β-ZrF4 (100) facet, ligand transfer F* + Hhfac → hfac* + HF, which hands hfac to a top Zr atom (originally bonded to 6 F), 1.54 nm² surface cell
functional: rev-vdW-DF2//r²SCAN+rVV10
remark: not checked against measurements
most strongly bound state energy found, relative to the isolated reactants: -1.05 eV
ΔE_rxn from the most strongly bound state found to the separated products: 0.70 eV

Co₁ on 3% biaxially strained (tensile) monolayer WS2
functional: GGA-PBEsol
remark: the same calculation in r2SCAN+rVV10 missed its lab check on metal adatoms
adsorption energy relative to the free atom (negative = bound): -3.254 eV